With TM, we obtain for the Ga(Si) defect (next to 1 C) in Si₆CGe₅ (C222) (1 out of 12) (remark: doubtful: it includes the strain energy of another functional's geometry) a ΔE_sub of 0.2 eV.
Calculations on Bi substituting for Sn in Na2CoSnO4 (P2/m) (1 in 4) with r²SCAN yield a ΔE_sub of 2.8 eV.
With GGA-PBEsol, we obtain for the Na(Sr) defect in LiSr₃IrO₆ (R3̄c) (1 out of 12) a ΔE_sub of 3.2 eV.
Calculations on Sn substituting for Bi in SrBi2O4 (R-3m) (1 in 8) with r2SCAN+rVV10 yield a ΔE_sub of -0.2 eV.
Calculations on the Gd(Nb) defect in NbS (P3m1) (1 out of 18) with r²SCAN (remark: doubtful: it includes the strain energy of another functional's geometry) yield a ΔE_sub of -1.1 eV.
Calculations on Ni substituting for Co (11-fold site) in MnCo5Ge3 (P63/mcm) (1 in 20) with BEEF-vdW (remark: not the ground state; doubtful: it includes the strain energy of another functional's geometry) yield a ΔE_sub of 0.0 eV.
With MACE-MPA-0 (machine-learned potential), we obtain for the Mo(Cr) defect in CrRu₃ (P6̄m2) (1 out of 9) a ΔE_sub of -0.1 eV.
Calculations on the Sn(Mo) defect in WC-type MoC (1 out of 18) with GGA-PBEsol yield a ΔE_sub of 5.2 eV.
With GGA-PBEsol, we obtain for Cl substituting for O in Y3O (R-3c) (1 in 8) (remark: doubtful: two programs disagree under PBEsol) a ΔE_sub of 3.1 eV.
With SOGGA, we obtain for the Zr(Hf) defect (13-fold site) in Hf₄Pd (I4/mmm) (1 out of 20) a ΔE_sub of 0.0 eV.
With HSE, we obtain for the Si(Ge) defect (site 3 of 3) in ScMn₆Ge₆ (P6/mmm) (1 out of 18) (remark: doubtful: it includes the strain energy of another functional's geometry) a ΔE_sub of -0.1 eV.
Calculations on the Al(Sn) defect (9-fold site) in Ca₂NiSn₂ (C2/m) (1 out of 12) with PET-MAD-S 1.6 (machine-learned potential) yield a ΔE_sub of 1.0 eV.
Calculations on the S(As) defect (site 3 of 4) in In₂Al₅P₃As₄ (R3m) (1 out of 12) with GGA-PBEsol (remark: doubtful: it relaxed to a cell whose proportions differ from the given one's by over 8%) yield a ΔE_sub of 0.2 eV.
Calculations on the Br(Se) defect in a sheet of Bi₂S₂Se (1 out of 7) with r²SCAN yield a ΔE_sub of 0.2 eV.
Calculations on the N(C) defect (site 3 of 7) in Hf₄Nb₂TiC₇ (Imm2) (1 out of 14) with r²SCAN yield a ΔE_sub of -2.0 eV.
Calculations on Ga substituting for Au in Au3Cu2Zn3 (P-62m) (1 in 9) with r2SCAN+SOC (remark: doubtful: the k-mesh, or the interpolation on it, may be too coarse) yield a ΔE_sub of 0.3 eV.